Simulation summary

molybdenum tin sulfide (Mo6SnS8) (space group R-3) was studied in DFT (PBEsol) (remark: doubtful), where its density of states within about 0.4 eV of the Fermi energy equals 0.470 states/eV per atom. Within DFT (PBE), YGa3N4 (space group Cmmm) (on the lattice of YSc3N4) is found to have a DOS at the Fermi level of 0.119 states/eV per atom.